DFT results

La$_3$AlC$_3$ [Pmma]
functional: r²SCAN+rVV10
resistivity times mean free path along worst axis: 58.0 ×10⁻¹⁶ Ω m²